| Compound | Case | Method | Remark | E_HOMO of the slab's top half (vs. vacuum level) [eV] | LUMO level of the upper half of the slab relative to vacuum [eV] |
|---|---|---|---|---|---|
| HCl-modified AlN(0001) (1.0 HCl adsorbed per nm², top Al initially 75% NH₂-capped and 25% NH₃-capped) | 1.00 nm² cell | HSE06//r2SCAN+rVV10 | a rebuilt layer, which a real surface needn't reach; the polar slab has an unscreened field | -6.35 | -1.22 |
| a rearranged form of bare monoclinic ZrO2(001), after adsorbing 5.6 HBr per nm² | 1.07 nm² cell | HSE06//r2SCAN+rVV10 | a rebuilt layer, which a real surface needn't reach | -7.71 | -3.48 |
| initially bare Si(111), with adatoms and rest atoms (2×2), after adsorbing 3.9 HF per nm² | 1.53 nm² cell | r2SCAN+rVV10 | a rebuilt layer, which a real surface needn't reach; this method missed its lab check on level shifts | -5.66 | -4.45 |
| Ge(100)-p(2×2) + 6.3 I/nm², adsorbed on the bare buckled-dimer surface | 1.28 nm² cell | HSE06//r2SCAN+rVV10 | r2SCAN+rVV10 missed its lab check on level shifts | -5.78 | -4.23 |
| fluorinated anatase TiO2(101), with 5.2 terminal F and 5.2 bridging F per nm², after adsorbing 3.4 HF per nm² | 1.16 nm² cell | HSE06//r2SCAN+rVV10 | a rebuilt layer, which a real surface needn't reach | -10.31 | -6.33 |
| 4H-SiC(112̄0) with 14.9 F per nm² adsorbed onto the initially bare surface | 1.07 nm² cell | HSE06//r2SCAN+rVV10 | a rebuilt layer, which a real surface needn't reach; r2SCAN+rVV10 missed its lab check on level shifts | -7.28 | -6.04 |
| GaN(101̄0) with one OH on each top Ga and one H on each top N, after 2.0 OH per nm² are replaced by F | 0.99 nm² cell | r2SCAN+rVV10 | - | -6.99 | -4.07 |
| clean InP(110) surface after uptake of 8.2 O atoms/nm² | 1.47 nm² cell | HSE06//r2SCAN+rVV10 | a rebuilt layer, which a real surface needn't reach; r2SCAN+rVV10 missed its lab check on level shifts | -5.71 | -3.82 |